Calculated properties

Calculations on the (001) surface of W2SiB2 in Pmmn with r2SCAN yield a surface energy of 1.25 J/m2.